DFT results

thermal ALD cycle CoCl2 → purge → Si2H6 → purge for CoSi on the Co/Si-terminated (100) surface of CoSi, doses: 10 Pa for 2 s then 100 Pa for 10 s, with 5 s purges / a mean-field microkinetic model on rev-vdW-DF2 (worse than guessing on published processes) (remark: this model missed its lab check; growth from the precursor alone may be false; some by-products' volatility is assumed; whether it grows is reversed if a metal atom can join or leave the film with one halogen; unlimited, CVD-like growth from an endless supply of gas, off the film's composition; the amount may depend on the film's assumed reach) / net Co growth per cycle at 400 °C: 41 atoms/nm² / net Si growth per cycle at 400 °C: 81 atoms/nm²
thermal ALD of CoSi2 on Si-terminated CoSi2(111) from Co(EtCp)2, then Si3H8, doses: 10 Pa for 2 s then 100 Pa for 10 s, with 5 s purges / a mean-field microkinetic model on rev-vdW-DF2 (worse than guessing on published processes) (remark: this model missed its lab check; growth from the precursor alone may be false; the model has no sink for the precursor's carbon, so any that stays limits growth; no growth of CoSi2, with solid C favoured; that may be false, as this functional puts deposition too far uphill; not yet steady) / net Co growth per cycle at 300 °C: 0.012 atoms/nm² / net Si growth per cycle at 300 °C: 0.025 atoms/nm²